Formula & Symmetry & System & Functional & Remark & Hole conductivity effective mass (directional harmonic mean) [m_e] \\
\hline
TaNb$_3$N$_4$ (tantalum niobium nitride) & C2 & shear strain of +0.75% between the [100] and [001] directions & PBE & doubtful: the k-points may have missed a band edge, or a crossing of bands & 0.809 \\